Crystal & Space group & Theory & Remark & Result \\
\hline
ZnFe$_{2}$S$_{4}$ & #31 & r2SCAN & - & largest atomic moment 3.42 μB; magnetisation 0.00 T; lead of parallel spins over the best other order -495 meV per magnetic atom \\
NiBe$_{2}$ & #139 & r2SCAN & the magnetic order is undecided & largest atomic moment 0.38 μB; magnetisation 0.17 T; size of the spin polarisation at Fermi level 7 %; lead of parallel spins over the best other order 5 meV per magnetic atom \\
AgCuFeCrO$_{4}$ & #160 & r2SCAN+U & the magnetic order is undecided & largest atomic moment 4.00 μB; magnetisation 0.25 T; lead of parallel spins over the best other order -3 meV per magnetic atom \\
NaMn$_{2}$ScO$_{4}$ & #166 & r2SCAN+U & - & largest atomic moment 3.96 μB; magnetisation 0.00 T; lead of parallel spins over the best other order -136 meV per magnetic atom \\